Within DFT-LDA, V5RuSi2 (P-4m2, no. 115) (on the lattice of V5RuGe2) is found to have an electronic density of states near the Fermi level (within about 0.2 eV) of 0.545 states/eV per atom.

Within DFT (PBEsol), TaPO5 (P4/nmm, no. 129) (remark: without LO-TO splitting) is found to have a maximum zone-center phonon frequency (no LO-TO splitting) of 1159 cm^-1.